First-principles data

Formula & Space group & Theory & Remark & ΔEf [eV atom⁻¹] \\
\hline
Zn6NAsBi2 & Fm-3m & vdW-DF-C09 & doubtful: it includes the strain energy of another functional's geometry & 0.2 \\
TaNiGa & Cmcm & RPA@r²SCAN & - & -0.3 \\